{"formula": "Sn₂CuPtNa₂", "sg": "P2₁/m", "xc": "r2SCAN", "net moment [μB per atom]": 0.00}
{"formula": "TaO(PO4)", "sg": "P4/n", "xc": "HSE06", "calculated least direct gap [eV]": 5.98, "calculated band gap with spin-orbit coupling [eV]": 5.47}
{"formula": "ordered Cd₀.₈Zn₀.₂S", "sg": "R3m", "case": "Na-on-Cd substitution (Na_{Cd})", "xc": "the study of a defect (r2SCAN+rVV10, against HSE06's band edges, with one trapped carrier's self-interaction removed)", "dopant's formation energy in mid-gap [eV]": 0.68}
{"formula": "Ni8Al2Si", "sg": "P4/mmm", "case": "(102) surface", "xc": "r2SCAN", "surface energy [J/m²]": 2.34}